{"compound": "W2TaS6", "space_group": "Cm", "system": "neutral vacant S site (site 2 of 6), supercell size: 27 atoms", "method": "optB88-vdW", "mean density of states in a window of roughly ±0.4 eV centred on EF [states/eV per atom]": 0.339}
{"compound": "Sb2H8IBr", "space_group": "P4mm", "method": "LAK", "remark": "doubtful: it includes the strain energy of another functional's geometry", "formation energy [eV/atom]": 0.05}
{"compound": "copper gallium telluride(11-20)", "space_group": "P3m1", "system": "6.4 Å thick layer", "method": "LDA", "E_vac − E_VBM [eV]": 5.02}
{"compound": "Zn2Ba3Ge2", "space_group": "Immm", "method": "GGA-PBEsol", "mean density of states in a window of roughly ±0.4 eV centred on EF [states/eV per atom]": 0.628}
{"compound": "Ti3Sn", "space_group": "Pm-3m", "system": "Al substituting for Sn, 1 in 8", "method": "PET-MAD-S 1.6 (machine-learned potential)", "substitutional energy [eV]": 0.17}
{"compound": "Cu3Ag2Co(10-10)", "space_group": "P-3m1", "system": "9.2 Å thick layer", "method": "HSE", "remark": "doubtful: it includes the strain energy of another functional's geometry", "surface energy γ [J/m^2]": 1.07}
{"compound": "PtYP(11-20)", "space_group": "P-6m2", "system": "8.2 Å thick layer", "method": "GGA-PBEsol", "surface energy γ [J/m^2]": 1.61}
{"compound": "FeCo", "space_group": "Pm-3m", "system": "Be at the Fe position, 1/16 substitution", "method": "r²SCAN", "mean density of states in a window of roughly ±0.4 eV centred on EF [states/eV per atom]": 0.374, "DOS spin polarization near EF [%]": -33.62, "net μ_spin per cell [μB]": 71.56, "largest on-site spin moment [μB]": 2.970}
{"compound": "CaPdRuGe2", "space_group": "I-4m2", "system": "In substituting for Pd, 1 in 5", "method": "GGA-PBEsol", "substitutional energy [eV]": 2.37}
{"compound": "Al2PtSr", "space_group": "R-3m", "method": "GGA-PBEsol", "remark": "without LO-TO splitting", "highest Γ-point phonon frequency [cm^-1]": 357}
{"compound": "vanadium aluminum carbide", "system": "(11-20) thin film, ≈7-Å-thick layer with the outermost Al substituted by Si, indices in the ordered crystal's lattice basis", "method": "HISS", "calculated Eg [eV]": 0.00}
{"compound": "AgY4", "space_group": "I4/m", "system": "neutral vacant Ag site, Ag-rich environment, 25 atoms per supercell", "method": "MS0", "remark": "doubtful: it includes the strain energy of another functional's geometry", "E_form [eV]": 1.55}